DFT results

Within HSE06 on r2SCAN geometries, a Ga atom (bonded to 4 O; 3.98 Å from the defect) at an O vacancy holding two H (charge +2; as one H on metal and a hydroxyl; the missing O was bonded to 1 Ga and 2 Zn; nearest metals Ga at 2.1 Å, Zn at 2.2 Å, Zn at 2.5 Å, Zn at 3.3 Å and Ga at 3.9 Å) in InGaZnO4 (amorphous, low density, 5.53 g/cm³) (remark: such values missed their lab check; a learned potential made the glass) is found to have a quadrupole interaction constant C_Q of the ⁷¹Ga nucleus of 17.6 MHz.